Calculated properties

monoclinic ordered ZrS0.5SeTe0.5 in Pm, +1.6% uniaxial strain along [001] by BEEF-vdW -> volume 28.8 Å³/atom
ZnS in P3m1, -1% biaxial strain in the (10-10) plane by HSE06 -> calculated smallest direct gap 3.356 eV, energy relative to the unstrained cell 1.707 meV/atom, mean in-plane stress, positive in tension -1.377 GPa; vs observed: unstrained ZnS (β, F-43m): band gap = 3.54 eV (300 K)
MnPt5Fe2 in I4/mmm by r2SCAN (remark: not the ground state) -> density of states within about 0.2 eV of the Fermi level 0.571 states/eV per atom, spin polarisation near the Fermi level -28.38 %, largest spin moment on one atom 4.077 μB
La4SnSe3 in I4/mmm by HISS (remark: without LO-TO splitting) -> top optical phonon 178 cm-1